Formula; Space group; Method; Density of states within about 0.4 eV of the Fermi energy [states/eV per atom]
hexagonal vanadium tungsten nitride VW₅N₆; P6̄m2, no. 187; LDA+U; 0.494